Calculated properties

DFT-HSE06 gives the B-N pair (B_N–N_B) in hexagonal BN (at the measured lattice, charge -1, spin 1/2, about C1 symmetry, nucleus: N with 2 B at 1.38 to 1.45 Å and 1 N at 1.42 Å, part of the defect, 2.61 Å from the atom with the most spin) (remark: this charge is never the stable one) a ¹⁴N A-tensor eigenvalue of smallest magnitude of -1.66 MHz, a nitrogen-14 hyperfine interaction tensor eigenvalue with the middle absolute value of -2.48 MHz, a ¹⁴N hyperfine A-tensor eigenvalue with the largest absolute value of 4.57 MHz and a core-polarization contribution to the ¹⁴N isotropic hyperfine coupling constant of -2.05 MHz. DFT-HSE06 predicts that the Ge-Mg pair (Ge_Al–Mg_Al) in wurtzite AlN (space group P6_3mc) (charge -1, spin 1/2, about C1 symmetry, nucleus: N with 3 Al at 1.86 to 1.88 Å and 1 Ge at 1.99 Å, 1.99 Å from the atom with the most spin) (remark: this charge is never the stable one) has a ¹⁴N A-tensor eigenvalue of smallest magnitude of 67.8 MHz, a nitrogen-14 hyperfine interaction tensor eigenvalue with the middle absolute value of 68.0 MHz, a ¹⁴N hyperfine A-tensor eigenvalue with the largest absolute value of 87.6 MHz and a core-polarization contribution to the ¹⁴N isotropic hyperfine coupling constant of -5.38 MHz.